- amorphous InGaZnO4 of low density (4.75 g/cm³), Zn atom (bonded to 4 O at 1.94 to 2.04 Å), defect-free, quenched sample 3: r²SCAN (remark: such values missed their lab check; a learned potential made the glass; the sign means little, as η is near 1) ⁶⁷Zn C_Q 19.9 MHz, ηQ 0.94
- α-quartz silicon dioxide, fluorine replacing oxygen neighboring an oxygen vacancy (F_O–V_O), charge 0, spin 1/2, about C1 symmetry, nucleus: O with 2 Si at 1.61 Å, 3.47 Å from the atom with the most spin: DD-PBE0 on HSE06 geometries a_iso(¹⁷O) -11.4 MHz, oxygen-17 anisotropic hyperfine constant b, defined by A∥ = a + 2b -2.93 MHz, quadrupolar coupling constant χ of oxygen-17 -5.65 MHz, spin-up minus spin-down electron count in the atom's Voronoi cell 0.036 electrons